a single Re adatom on monolayer MoTe2 was studied in r²SCAN+rVV10, where its nearest-neighbour distance to Te at the saddle point for the most facile hop equals 2.82 Å, its Δz from the clean surface's topmost atom, at the saddle point of the hop with the lowest activation energy equals 2.16 Å, its Bader charge at the saddle point of the lowest-barrier hop equals 0.17 e and its absolute Hirshfeld spin moment of the adatom at the saddle point of the easiest hop equals 4.61 μB.